surface reaction CH3CNH_ads → CH2CNH_ads + H_ads on single-crystal Rh(111) by harmonic transition-state theory on RPBE//rev-vdW-DF2 → decadic logarithm of the forward rate coefficient in s⁻¹ at 200 °C 3.4, decadic logarithm of the forward rate coefficient in s⁻¹ at 300 °C 5.0, decadic logarithm of the forward rate coefficient in s⁻¹ at 400 °C 6.2, lg(k_rev/s⁻¹) at 300 °C, site-normalised, unit coverages 7.6
reaction Mo(acac)3* + O* → Mo(acac)2* + CH3C(O)2CHC(CH3)O* on Mo(110), acac: acetylacetonate by harmonic transition-state theory on r2SCAN+rVV10//rev-vdW-DF2 (remark: the same calculation in rev-vdW-DF2 missed its lab check on barriers; a much lower path may exist; only an estimate, as no saddle converged) → log₁₀(k_1/s⁻¹), forward step, per site with θ = 1 for each adsorbed reactant, T = 200 °C -11.1, log₁₀(k_1/s⁻¹), forward step, per site with θ = 1 for each adsorbed reactant, T = 300 °C -6.8, log₁₀(k_1/s⁻¹), forward step, per site with θ = 1 for each adsorbed reactant, T = 400 °C -3.8, lg(k_rev/s⁻¹) at 300 °C, site-normalised, unit coverages -4.1
reaction AlH2(dmap)* → AlH2* + dmap* on Al/Ni-terminated NiAl(110), dmap: 1-dimethylamino-2-propoxide by harmonic transition-state theory on optB88-vdW//rev-vdW-DF2 (remark: the same calculation in rev-vdW-DF2 missed its lab check on barriers; only an estimate, as no saddle converged) → decadic logarithm of the forward rate coefficient in s⁻¹ at 200 °C -3.3, decadic logarithm of the forward rate coefficient in s⁻¹ at 300 °C -0.4, decadic logarithm of the forward rate coefficient in s⁻¹ at 400 °C 1.6, lg(k_rev/s⁻¹) at 300 °C, site-normalised, unit coverages 6.0, log10 of the fraction of gas-phase collisions with the surface that lead to reaction at 300 °C -0.3
step in which adsorbed CH2CHCO and adsorbed O react to give adsorbed CHCHCO and adsorbed OH on Ru(0001) by harmonic transition-state theory on optB88-vdW//rev-vdW-DF2 (remark: the same calculation in rev-vdW-DF2 missed its lab check on barriers) → log₁₀(k_1/s⁻¹), forward step, per site with θ = 1 for each adsorbed reactant, T = 200 °C -1.8, log₁₀(k_1/s⁻¹), forward step, per site with θ = 1 for each adsorbed reactant, T = 300 °C 0.9, log₁₀(k_1/s⁻¹), forward step, per site with θ = 1 for each adsorbed reactant, T = 400 °C 2.7, lg(k_rev/s⁻¹) at 300 °C, site-normalised, unit coverages 3.6
reaction Ir(MeCp)(chd)* → Ir(cyclo[C(CH2)CHCHCHCH])(chd)* + H* on Ir(111) precovered with 5.0 O per nm², 1.61 nm² cell, chd: 1,3-cyclohexadiene by harmonic transition-state theory on r2SCAN+rVV10//rev-vdW-DF2 (remark: the same calculation in rev-vdW-DF2 missed its lab check on clean surfaces' barriers; may be too fast, as any rise to the separated fragments isn't counted) → decadic logarithm of the forward rate coefficient in s⁻¹ at 200 °C 6.3, decadic logarithm of the forward rate coefficient in s⁻¹ at 300 °C 7.5, decadic logarithm of the forward rate coefficient in s⁻¹ at 400 °C 8.3
AlF* + H* → Al* + HF* on the Al-terminated RuAl(100) surface by harmonic transition-state theory on rev-vdW-DF2 (remark: this method missed its lab check on barriers; a lower path, on which other bonds change too, may exist; a lower minimum lies just before the saddle) → log₁₀(k_1/s⁻¹), forward step, per site with θ = 1 for each adsorbed reactant, T = 200 °C -11.9, log₁₀(k_1/s⁻¹), forward step, per site with θ = 1 for each adsorbed reactant, T = 300 °C -7.5, log₁₀(k_1/s⁻¹), forward step, per site with θ = 1 for each adsorbed reactant, T = 400 °C -4.3
the reaction SiH4* + Br* → SiH3* + HBr* on Si-terminated C49-TiSi2(021) (axes a < c < b) by harmonic transition-state theory on RPBE//rev-vdW-DF2 (remark: DFT didn't follow the whole path) → log₁₀(k_1/s⁻¹), forward step, per site with θ = 1 for each adsorbed reactant, T = 200 °C 4.8, log₁₀(k_1/s⁻¹), forward step, per site with θ = 1 for each adsorbed reactant, T = 300 °C 6.1, log₁₀(k_1/s⁻¹), forward step, per site with θ = 1 for each adsorbed reactant, T = 400 °C 7.1, lg(k_rev/s⁻¹) at 300 °C, site-normalised, unit coverages 9.1
the reaction cyclo[CH(SiCl3)CHCHCHCH]* → cyclo[CH(SiCl2)CHCHCHCH]* + Cl* on Si-terminated IrSi(011) (axes b < a < c) by harmonic transition-state theory on r2SCAN+rVV10//rev-vdW-DF2 (remark: the same calculation in rev-vdW-DF2 missed its lab check on barriers; the barrier may be too low, as DFT didn't follow the whole path) → decadic logarithm of the forward rate coefficient in s⁻¹ at 200 °C -4.5, decadic logarithm of the forward rate coefficient in s⁻¹ at 300 °C -1.5, decadic logarithm of the forward rate coefficient in s⁻¹ at 400 °C 0.7, lg(k_rev/s⁻¹) at 300 °C, site-normalised, unit coverages -17.7, log10 of the fraction of gas-phase collisions with the surface that lead to reaction at 300 °C -1.9
OC(O)C(O)CC(O)O* dissociation into CC(O)C(O)O* and CO2* on Cu(111) by harmonic transition-state theory on r2SCAN+rVV10//rev-vdW-DF2 (remark: the same calculation in rev-vdW-DF2 missed its lab check on barriers) → decadic logarithm of the forward rate coefficient in s⁻¹ at 200 °C 4.6, decadic logarithm of the forward rate coefficient in s⁻¹ at 300 °C 6.2, decadic logarithm of the forward rate coefficient in s⁻¹ at 400 °C 7.3, lg(k_rev/s⁻¹) at 300 °C, site-normalised, unit coverages 7.5
reaction Al(CH3CH(CH2)CH3)(Cp)* → Al(CH3CH(CH2)CH3)* + (Cp)* on Al-terminated Al3Ti(110) by harmonic transition-state theory on RPBE//rev-vdW-DF2 (remark: the saddle has no imaginary mode on a rigid slab) → decadic logarithm of the forward rate coefficient in s⁻¹ at 200 °C 10.3, decadic logarithm of the forward rate coefficient in s⁻¹ at 300 °C 10.7, decadic logarithm of the forward rate coefficient in s⁻¹ at 400 °C 11.0, lg(k_rev/s⁻¹) at 300 °C, site-normalised, unit coverages 7.4
dissociation of adsorbed MoO2(NH2)Br2 into adsorbed MoO2(NH)Br2 and H on Mo/N-terminated β-Mo2N(001) by harmonic transition-state theory on rev-vdW-DF2 (remark: this method missed its lab check on barriers) → decadic logarithm of the forward rate coefficient in s⁻¹ at 200 °C -2.0, decadic logarithm of the forward rate coefficient in s⁻¹ at 300 °C 0.7, decadic logarithm of the forward rate coefficient in s⁻¹ at 400 °C 2.6, lg(k_rev/s⁻¹) at 300 °C, site-normalised, unit coverages 2.5
reaction Ta(HN(CH3)2)(N(CH3)2)(NH)* → Ta(N(CH3)2)(NH)* + HN(CH3)2* on N-terminated ε-TaN(10-11) by harmonic transition-state theory on r2SCAN+rVV10//rev-vdW-DF2 (remark: the same calculation in rev-vdW-DF2 missed its lab check on barriers) → decadic logarithm of the forward rate coefficient in s⁻¹ at 200 °C 0.4, decadic logarithm of the forward rate coefficient in s⁻¹ at 300 °C 3.0, decadic logarithm of the forward rate coefficient in s⁻¹ at 400 °C 4.8, lg(k_rev/s⁻¹) at 300 °C, site-normalised, unit coverages 0.3
reaction Mo(OH)* → Mo* + OH* on Si-terminated hexagonal MoSi2(10-11) by harmonic transition-state theory on rev-vdW-DF2 (remark: this method missed its lab check on barriers; the saddle has no imaginary mode on a rigid slab) → decadic logarithm of the forward rate coefficient in s⁻¹ at 200 °C 3.9, decadic logarithm of the forward rate coefficient in s⁻¹ at 300 °C 5.3, decadic logarithm of the forward rate coefficient in s⁻¹ at 400 °C 6.2, lg(k_rev/s⁻¹) at 300 °C, site-normalised, unit coverages 9.2
PF3* ⟶ PF2* + F* at the Ni-terminated (100) facet of δ-phase Ni2Si (lattice constants b < a < c) by harmonic transition-state theory on rev-vdW-DF2 (remark: this method missed its lab check on barriers) → decadic logarithm of the forward rate coefficient in s⁻¹ at 200 °C 0.7, decadic logarithm of the forward rate coefficient in s⁻¹ at 300 °C 2.9, decadic logarithm of the forward rate coefficient in s⁻¹ at 400 °C 4.4, lg(k_rev/s⁻¹) at 300 °C, site-normalised, unit coverages 1.8, log10 of the fraction of gas-phase collisions with the surface that lead to reaction at 300 °C -0.3
SiCl2N(CH3)2* → N(CH3)2* + SiCl2* on Si-terminated CoSi2(111) by harmonic transition-state theory on optB88-vdW//rev-vdW-DF2 (remark: the same calculation in rev-vdW-DF2 missed its lab check on barriers) → decadic logarithm of the forward rate coefficient in s⁻¹ at 200 °C 5.6, decadic logarithm of the forward rate coefficient in s⁻¹ at 300 °C 7.0, decadic logarithm of the forward rate coefficient in s⁻¹ at 400 °C 7.9, lg(k_rev/s⁻¹) at 300 °C, site-normalised, unit coverages 10.0
scission of surface-bound CH3CC into surface-bound CH3C and a carbon adatom on the Si termination of Mo3Si(110) by harmonic transition-state theory on optB88-vdW//rev-vdW-DF2 (remark: the same calculation in rev-vdW-DF2 missed its lab check on barriers) → decadic logarithm of the forward rate coefficient in s⁻¹ at 200 °C -3.0, decadic logarithm of the forward rate coefficient in s⁻¹ at 300 °C -0.1, decadic logarithm of the forward rate coefficient in s⁻¹ at 400 °C 1.9, lg(k_rev/s⁻¹) at 300 °C, site-normalised, unit coverages 7.1
reaction Al(C2H5)(dmap)* → Al(dmap)* + C2H5* on Al-terminated θ-CuAl2(001), dmap: 1-dimethylamino-2-propoxide by harmonic transition-state theory on RPBE//rev-vdW-DF2 → decadic logarithm of the forward rate coefficient in s⁻¹ at 200 °C 4.5, decadic logarithm of the forward rate coefficient in s⁻¹ at 300 °C 5.9, decadic logarithm of the forward rate coefficient in s⁻¹ at 400 °C 6.8, lg(k_rev/s⁻¹) at 300 °C, site-normalised, unit coverages 6.7
the reaction CH3CH2CH2CH3* → CH3CH2CH2CH2* + H* on Al/Sc-terminated Al3Sc(111) by harmonic transition-state theory on rev-vdW-DF2 (remark: this method missed its lab check on barriers) → decadic logarithm of the forward rate coefficient in s⁻¹ at 200 °C 0.4, decadic logarithm of the forward rate coefficient in s⁻¹ at 300 °C 2.5, decadic logarithm of the forward rate coefficient in s⁻¹ at 400 °C 3.9, lg(k_rev/s⁻¹) at 300 °C, site-normalised, unit coverages 3.2, log10 of the fraction of gas-phase collisions with the surface that lead to reaction at 300 °C -9.7
surface reaction CH3C(CH)(CH3)NH2_ads → CH3C(C)(CH3)NH2_ads + H_ads on single-crystal Ni(111) by harmonic transition-state theory on rev-vdW-DF2 (remark: this method missed its lab check on barriers) → decadic logarithm of the forward rate coefficient in s⁻¹ at 200 °C 10.0, decadic logarithm of the forward rate coefficient in s⁻¹ at 300 °C 10.6, decadic logarithm of the forward rate coefficient in s⁻¹ at 400 °C 11.0, lg(k_rev/s⁻¹) at 300 °C, site-normalised, unit coverages 7.8
the reaction TaI3* → TaI2* + I* on Al-terminated Al3Ta(110) by harmonic transition-state theory on RPBE//rev-vdW-DF2 → decadic logarithm of the forward rate coefficient in s⁻¹ at 200 °C 9.1, decadic logarithm of the forward rate coefficient in s⁻¹ at 300 °C 9.6, decadic logarithm of the forward rate coefficient in s⁻¹ at 400 °C 10.0, lg(k_rev/s⁻¹) at 300 °C, site-normalised, unit coverages 8.2
splitting of surface-bound OH into adsorbed hydrogen and oxygen atoms on Co(0001) by harmonic transition-state theory on r2SCAN+rVV10//rev-vdW-DF2 (remark: the same calculation in rev-vdW-DF2 missed its lab check on barriers) → decadic logarithm of the forward rate coefficient in s⁻¹ at 200 °C 2.7, decadic logarithm of the forward rate coefficient in s⁻¹ at 300 °C 4.5, decadic logarithm of the forward rate coefficient in s⁻¹ at 400 °C 5.8, lg(k_rev/s⁻¹) at 300 °C, site-normalised, unit coverages 3.0
decomposition of adsorbed Al(C2H5)2F to adsorbed Al(C2H5)F and adsorbed C2H5 on Al/Ir-terminated IrAl(110) by harmonic transition-state theory on rev-vdW-DF2 (remark: this method missed its lab check on barriers) → decadic logarithm of the forward rate coefficient in s⁻¹ at 200 °C 11.3, decadic logarithm of the forward rate coefficient in s⁻¹ at 300 °C 11.6, decadic logarithm of the forward rate coefficient in s⁻¹ at 400 °C 11.8, lg(k_rev/s⁻¹) at 300 °C, site-normalised, unit coverages 8.0, log10 of the fraction of gas-phase collisions with the surface that lead to reaction at 300 °C 0.0
the reaction CoH* + H* → Co* + H2* on Co/Si-terminated CoSi(100) by harmonic transition-state theory on rev-vdW-DF2 (remark: this method missed its lab check on barriers; no saddle was found on the path) → log₁₀(k_1/s⁻¹), forward step, per site with θ = 1 for each adsorbed reactant, T = 200 °C 9.4, log₁₀(k_1/s⁻¹), forward step, per site with θ = 1 for each adsorbed reactant, T = 300 °C 10.2, log₁₀(k_1/s⁻¹), forward step, per site with θ = 1 for each adsorbed reactant, T = 400 °C 10.9, lg(k_rev/s⁻¹) at 300 °C, site-normalised, unit coverages 12.0
surface decomposition of SiHBr* to SiH* + Br* on the Si termination of tetragonal-phase WSi2(112) by harmonic transition-state theory on RPBE//rev-vdW-DF2 (remark: the surface itself rearranges) → decadic logarithm of the forward rate coefficient in s⁻¹ at 200 °C 10.7, decadic logarithm of the forward rate coefficient in s⁻¹ at 300 °C 11.0, decadic logarithm of the forward rate coefficient in s⁻¹ at 400 °C 11.2